Computed values

AlTaO4 [Cmmm], W substituting for Ta, 1 in 4 by vdW-DF-cx -> calculated largest eigenvalue gap in the neighborhood of the Fermi level 0.931 eV, calculated highest occupied to lowest unoccupied eigenvalue gap 0.057 eV